First-principles data

monoclinic Ga6Se2Te7 (C2/m, no. 12)
functional: DFT-LDA
remark: doubtful: it includes the strain energy of another functional's geometry
ΔH_f: -0.2 eV/atom

trigonal Cu2AlGaO4 (P-31m, no. 162)
functional: revPBE
remark: doubtful: it includes the strain energy of another functional's geometry
ΔH_f: -1.5 eV/atom

chalcopyrite AgInTe2
functional: DFT (PBE)
ΔH_f: -0.3 eV/atom
lab value: formation enthalpy -123 kJ/mol

trigonal Pb2SnI6 (P-3m1, no. 164)
functional: DFT-LDA
ΔH_f: -1.2 eV/atom

hexagonal Sc2RuFe3 (P6_3/mmc, no. 194)
functional: DFT (PBE)
ΔH_f: -0.3 eV/atom

hexagonal Zn2Sc2O5 (P6_3/mmc, no. 194)
functional: DFT (PBE)
ΔH_f: -2.5 eV/atom

triclinic Ge6STe5 (P1, no. 1)
functional: SevenNet-0 (machine-learned potential)
ΔH_f: -0.1 eV/atom

orthorhombic CSiO4 (F222, no. 22)
functional: r2SCAN meta-GGA
remark: doubtful: it includes the strain energy of another functional's geometry
ΔH_f: -1.9 eV/atom

monoclinic Cd5HgSTe5 (Cm, no. 8)
functional: DFT (PBE)
remark: doubtful: it includes the strain energy of another functional's geometry
ΔH_f: -0.4 eV/atom

Sn3N4 (I-43d)
functional: MACE-MPA-0 (machine-learned potential)
ΔH_f: 0.3 eV/atom

orthorhombic ScAlO3 (Imma, no. 74)
functional: r2SCAN meta-GGA
ΔH_f: -3.5 eV/atom

K2HCl (P4/mbm)
functional: DFT (PBE)
ΔH_f: -1.0 eV/atom

monoclinic ScInN2 (Pm, no. 6)
functional: DFT-LDA
remark: doubtful: it includes the strain energy of another functional's geometry
ΔH_f: -1.1 eV/atom

rhombohedral ZrTaC (R3m, no. 160)
functional: MS2
remark: doubtful: it includes the strain energy of another functional's geometry
ΔH_f: -0.5 eV/atom

Hf6BiSb (P-6m2)
functional: rSCAN
remark: doubtful: it includes the strain energy of another functional's geometry
ΔH_f: -0.1 eV/atom

monoclinic Pb3Si4Ge7 (Cm, no. 8)
functional: DFT-LDA
remark: doubtful: it includes the strain energy of another functional's geometry
ΔH_f: 0.2 eV/atom